{"formula": "α-AlF3(01-12) at the pentacoordinated surface site", "case": "reaction Al(acnac)* + 2 F* → Al vacancy + AlF2(acnac)(g) (acnac = 4-iminopent-2-en-2-olate) at a top Al atom (originally bonded to 5 F), surface unit cell of 1.92 nm²", "xc": "r2SCAN+rVV10", "remark": "not checked against measurements", "energy required for desorption of the etch product [eV]": 5.68}
{"formula": "surface-chlorinated monoclinic HfO2(-111) (Cl coverage: 9.2 atoms/nm²)", "case": "reaction Hf(HCOO)* + 3 Cl* → Hf vacancy + HfCl3(HCOO)(g) at a top Hf atom (originally bonded to 4 O and 3 Cl), surface unit cell of 1.31 nm²", "xc": "RPBE//r2SCAN+rVV10", "remark": "not checked against measurements; a state may be metastable; includes the strain of a crowded layer; may include a rearrangement of the surface", "energy required for desorption of the etch product [eV]": -0.07}
{"formula": "fluorinated α-Al2O3(0001), with 15.3 F per nm²", "case": "reaction AlBr3* → Al vacancy + AlBr3(g) at a top Al atom (originally bonded to 3 O and 3 F), 1.37 nm² cell", "xc": "rev-vdW-DF2//r2SCAN+rVV10", "remark": "not checked against measurements", "energy required for desorption of the etch product [eV]": 0.78}
{"formula": "bare wz-ZnO(10-10)", "case": "reaction ZnCl2(N2H4)2* + 2 H* (on O) → Zn vacancy holding 2 H + ZnCl2(N2H4)2(g) at a top Zn atom (originally bonded to 3 O), surface unit cell of 1.34 nm²", "xc": "r2SCAN+rVV10", "remark": "not checked against measurements; a state may be metastable; the last uptake includes an O atom's return to its site", "energy required for desorption of the etch product [eV]": 3.65}
{"formula": "amorphous HfF4", "case": "reaction Hf(NMe2)2* + 2 F* → Hf vacancy + HfF2(NMe2)2(g) at a top Hf atom (originally bonded to 6 F), 1.39 nm² cell", "xc": "r2SCAN+rVV10", "remark": "not checked against measurements; one site of one small amorphous model", "energy required for desorption of the etch product [eV]": 3.30}
{"formula": "fluorinated β-Ga2O3 (010) surface with an F coverage of 11.6 nm⁻²", "case": "reaction Ga(HCOO)3* → Ga vacancy + Ga(HCOO)3(g) at a top Ga atom (originally bonded to 3 F and 2 O), surface unit cell of 1.37 nm²", "xc": "RPBE//r2SCAN+rVV10", "remark": "not checked against measurements; a state may be metastable; the surface is metastable, as it has a lower form", "energy required for desorption of the etch product [eV]": 1.91}
{"formula": "bare anatase TiO2(101) surface", "case": "reaction Ti(HCOO)4* + 4 H* (on O) → Ti vacancy holding 4 H + Ti(HCOO)4(g) at a top Ti atom (originally bonded to 5 O), surface unit cell of 1.55 nm²", "xc": "HSE06-D3(BJ)//r2SCAN+rVV10", "remark": "not checked against measurements; the last uptake includes an O atom's return to its site", "energy required for desorption of the etch product [eV]": 3.98}
{"formula": "HfOF2 in the amorphous phase", "case": "reaction Hf(CH3)* + 3 F* → Hf vacancy + HfF3(CH3)(g) at a top Hf atom (originally bonded to 6 F), surface unit cell of 1.39 nm²", "xc": "ωB97M-V//r2SCAN+rVV10", "remark": "not checked against measurements; one site of one small amorphous model", "energy required for desorption of the etch product [eV]": 2.95}